formula  symmetry  theory  lowest q = 0 optical phonon frequency ν_opt (minus sign if imaginary) [1/cm]
VWGe4  No. 123  MACE-MPA-0 (machine-learned potential)  104.8